[GLLB-SC] InAlPAs (Pmm2), at 1.5 GPa: electron band mass = 0.32 mₑ
[rev-vdW-DF2] 2H-SrNiO3: electron band mass = 1.26 mₑ
[EV93] AlGa3S4Br4 (Cm, no. 8): electron band mass = 0.50 mₑ
[HSE06] ordered MgSe0.125Te0.875 (Fmm2, no. 42), biaxial ε_∥ = +0.75%, (100) plane: electron band mass = 0.19 mₑ
[r²SCAN+rVV10] SnGe3Se2Te2 (R3m, no. 160), -2.25% strain along [1-100], no Poisson relaxation (remark: doubtful: the gap is so narrow that the bands may be inverted): electron band mass = 0.21 mₑ
[optB86b-vdW] SiO2 (P21/c), -2.25% biaxial strain in the (100) plane: electron band mass = 0.57 mₑ; vs measured: SiO2 (amorphous): electron mass 0.5 m_e (film, tunnelling effective mass, thermally grown thin oxide, Fowler-Nordheim tunnelling)
[r2SCAN] Rb2InAsBr6 (R-3, no. 148): electron band mass = 0.08 mₑ
[PBEsol] LiNbO3-type ZnGeO3, pressurized to 3 GPa: electron band mass = 0.23 mₑ
[MS1] HP3-SiS2, pressurized to 3 GPa: electron band mass = 0.48 mₑ
[WC] aluminum silver gold oxide (Al2AgAuO4) (P-6m2, no. 187): electron band mass = 0.53 mₑ
[HSE06] scandium niobium oxide (ScNbO4) (Cmmm, no. 65), [100] axis strained uniaxially by +0.8%: electron band mass = 0.84 mₑ
[LDA] cadmium scandium tin oxide (CdSc2SnO6) (R3, no. 146): electron band mass = 0.41 mₑ
[LDA] GeH8 (I-4m2, no. 119), pressurized to 1 GPa: electron band mass = 0.69 mₑ
[rev-vdW-DF2] CdBi2S4 (R-3m), +1.5% uniaxial strain along [1-100], other dimensions held: electron band mass = 0.21 mₑ
[rVV10] C2H2N6O4 (P2_1/c, no. 14), pressurized to 4 GPa (remark: doubtful): electron band mass = 4.89 mₑ
[LDA] tin mercury selenide (SnHgSe2) (I-42d, no. 122): electron band mass = 0.37 mₑ
[PBEsol] calcium bismuth zirconium oxide (CaBi2ZrO6) (R3, no. 146): electron band mass = 1.08 mₑ
[PBEsol+D3(BJ)] lanthanum silver gold oxide (La2AgAuO4) (P-1, no. 2), +2% strain along [010], no Poisson relaxation: electron band mass = 0.66 mₑ
[HSE06+D3(BJ)] C7H5IO2 (P21), at 3 GPa (remark: doubtful): electron band mass = 3.22 mₑ
[MS1] Sc5GaN6 (C2/m), +3% biaxial strain in the (001) plane (remark: doubtful): electron band mass = 0.34 mₑ
[HSE06] 2H-BaNiO3 (P6_3/mmc, no. 194), biaxial ε_∥ = +1%, (0001) plane (remark: doubtful): electron band mass = 1.40 mₑ
[LDA] barium bismuth oxide (Ba2Bi2O5) (Ima2, no. 46): electron band mass = 0.75 mₑ
[HSE06] YAuOS (Cmme, no. 67), biaxial ε_∥ = +1%, (001) plane: electron band mass = 0.74 mₑ
[PBEsol+D3(BJ)] rhombohedral UCdO4, biaxial ε_∥ = +4.5%, (0001) plane (remark: doubtful): electron band mass = 4.12 mₑ